DFT results

* monoclinic SnSi2CGe2 (Cm): r²SCAN+D3(BJ) electronic DOS in a window of about ±0.2 eV centered on the Fermi energy 0.144 states/eV per atom